formula; system; theory; shortest Te-O distance (center to ligand) [Å]; longest Te-O distance (center to ligand) [Å]; O-Te-O angle [degrees]
gaseous Te(OH)(OtBu); name: (tert-butoxo)(hydroxo)tellurium; ωB97X-D3(BJ); 1.932; 1.950; 98